Q: What does DD-PBE0 on HSE06 geometries give for tungsten on the hafnium site (W_Hf) in ferroelectric orthorhombic HfO2 (charge -1, spin 3/2, about C1 symmetry, nucleus: Hf with 7 O at 2.05 to 2.27 Å, 3.4 Å from the atom with the most spin) (remark: hardly checked against measurements for such a metal; the electron may be partly the host's own; the isotropic part lacks core polarization)?
A: The isotropic ¹⁷⁷Hf hyperfine coupling a is 7.20 MHz and the axial ¹⁷⁷Hf hyperfine coupling b (A∥ = a + 2b) is 0.20 MHz.

Task: estimate the PBEsol on HSE06 geometries result for a lanthanum–vacancy defect pair (La_Zr–V_O) in ordered Hf0.5Zr0.5O2 [Pc, No. 7] (polar orthorhombic phase, Hf and Zr in alternate (001) planes, charge 0, spin 1/2, on the O site with 1 Hf and 2 Zr at a mean 2.11 Å, about C1 symmetry, nucleus: Hf with 6 O at 2.04 to 2.20 Å, with the most spin) (remark: the isotropic part lacks core polarization).
Answer: isotropic ¹⁷⁷Hf hyperfine coupling a 151 MHz and axial ¹⁷⁷Hf hyperfine coupling b (A∥ = a + 2b) 11.4 MHz